Computed values

formula; symmetry; system; functional; remark; electron effective mass [electron masses]
W2SSe3; Pmc2_1, no. 26; 2D form, layer count 2; optB88-vdW; -; 0.41
Na3Li5Se4; P-43m, no. 215; -; PBE+D3; -; 0.27
WMoS2Te2; Cm, no. 8; -; LDA; doubtful; 0.47
Th2SeS5; Pm, no. 6; 2D form, layer count 2; r2SCAN+rVV10; doubtful; 0.38
GeBi2Te4; R3m, no. 160; -; LDA; doubtful: the gap is so narrow that the bands may be inverted; 0.11
In4Ga2Se3S3; Cm, no. 8; -; LDA; -; 0.23
Hf3Zr2S10; C2/m; -; vdW-DF-C09; doubtful; 0.57
Ba2SrSnHf4O12; I4/mmm, no. 139; -; PBEsol; -; 0.94
NaLaZr2O6; Imm2, no. 44; -; PBEsol; -; 1.09
LaY3Zr4O14; R-3m, no. 166; -; LAK; -; 0.81
Al5Sb2As3; Cm, no. 8; -; PBEsol; -; 0.33
CdSn2Cl6; P-31m, no. 162; -; LDA; -; 0.37
2H-WSSe; P6_3mc, no. 186; 2D form, layer count 2; PBE+D3(BJ); -; 0.60
Mg2Zn3CdO6; Cm, no. 8; -; r2SCAN; -; 0.24
ZrSnGeSiO8; Pm, no. 6; -; PBEsol; -; 0.37
Zr3Si3N8; R-3m, no. 166; -; PBEsol; -; 0.50
K3TlCl4; Pm-3m, no. 221; -; PBEsol; -; 0.45
Hf3ZrO8; P1, no. 1; -; PBEsol; -; 1.85
MgCd2ZnTe4; Cm, no. 8; -; PBE; -; 0.09
CdI2-type platinum(IV) oxide; -; 2D form, layer count 4; r2SCAN+D3(BJ); -; 0.91
YScAl2N4; Pmmm; -; LDA; -; 0.22
WMoSe4; Pmma, no. 51; 2D form, layer count 3; r2SCAN; -; 0.69
In2GaAl3P3As3; Cm, no. 8; -; PBEsol+D3(BJ); -; 0.10
Al2SbP; P-4m2, no. 115; -; PBE+D3(BJ); -; 0.23
Sn2PtS3Se3; Cm, no. 8; 2D form, layer count 2; r2SCAN; doubtful; 1.79
InGa4As5; R3m, no. 160; -; r2SCAN; -; 0.04
Nowotny–Juza lithium zinc arsenide; -; -; SCAN; -; 0.08
CsTlPb2Br6; Pmn2_1, no. 31; -; AM05; -; 0.57
Sc2TaNbO8; P2, no. 3; -; r2SCAN; -; 2.08
LiBiHf2O6; R3, no. 146; -; PBEsol; -; 0.62
Ga4Se3S; Cm, no. 8; -; PBEsol+D3; -; 0.14
BN; P-6m2; sheet, 3 layers; non-SCC DFTB+LJ (tight binding); -; 0.54